We ran HSE06 on Zr6GeSb2 in P31m and found that its density of electronic states g(E) within roughly 0.4 eV on either side of the Fermi level is 0.391 states/eV per atom.
We ran MS1 on a substitutional zinc impurity at the platinum site (ZnPt) in RhPt3Al4 in No. 146 (1-in-12 replacement) and found that its density of electronic states g(E) within roughly 0.4 eV on either side of the Fermi level is 0.353 states/eV per atom.
When Hf substituting for Zr (next to 12 Cr and 4 Zr) in Zr3Cr8Al in P3m1 (1 in 9) is calculated with HSE06, the density of electronic states g(E) within roughly 0.4 eV on either side of the Fermi level is 0.687 states/eV per atom.
We ran HSE06 on a substitutional silicon impurity at the rhodium site (SiRh) in B2 RhIn (1-in-16 replacement) and found that its density of electronic states g(E) within roughly 0.4 eV on either side of the Fermi level is 0.362 states/eV per atom.
When UAl2 in No. 227 is calculated with LDA, the density of electronic states g(E) within roughly 0.4 eV on either side of the Fermi level is 1.897 states/eV per atom, the DOS spin polarization near EF is 35.66 % and the maximum site-projected spin moment is 1.734 μ_B.
We ran HISS on a substitutional cobalt impurity at the nickel site (CoNi) in Nb3Ni in No. 223 (1-in-8 replacement) and found that its density of electronic states g(E) within roughly 0.4 eV on either side of the Fermi level is 0.708 states/eV per atom.
When a substitutional silver impurity at the indium site (AgIn) in rocksalt InP (1-in-16 replacement) is calculated with PBEsol, the density of electronic states g(E) within roughly 0.4 eV on either side of the Fermi level is 0.466 states/eV per atom.
We ran HSE06 on a neutral Cu-on-Rh antisite in RhCu2Al4 in Cmmm (42-atom cell) and found that its density of electronic states g(E) within roughly 0.4 eV on either side of the Fermi level is 0.182 states/eV per atom.